Q: What does DD-PBE0 on HSE06 geometries give for B replacing Si complexed with Cl replacing C in 4H-CSi (4H polytype, charge -1, spin 1/2, on the hexagonal site of C and the quasi-cubic site of Si, about C1 symmetry, nucleus: C with 4 Si at 1.88 to 1.89 Å, 4.42 Å from the atom with the most spin)?
A: The ¹³C Fermi contact term a is 23.5 MHz, the ¹³C anisotropic hyperfine parameter b (A∥ = a + 2b) is 1.47 MHz and the site spin magnetisation (Voronoi-cell integration) is 0.016 electrons.